Calculated properties

Within LDA, As substituting for Se (site 1 of 5) in HfSSe in P1 (1 in 10) (remark: doubtful: it includes the strain energy of another functional's geometry) is found to have a substitutional energy of 2.0 eV.

Mg substituting for Tl in Ba2TlNbO6 in I4/m (1 in 4) was studied in HSE06 (remark: doubtful: the cell isn't fully relaxed), where its substitutional energy equals -2.5 eV.

Within r2SCAN, a Ga-on-Pt substitution in orthorhombic Pt2Nb in Immm (1 in 18) is found to have a substitutional energy of 0.4 eV.

Within r2SCAN, a Sb-on-Mg substitution (11-fold site) in hexagonal Mg9Si5 in P63/m (1 in 18) is found to have a substitutional energy of 1.6 eV.